optB86b-vdW gives As2PTe3I3 in P31m a formation energy of -0.07 eV per atom.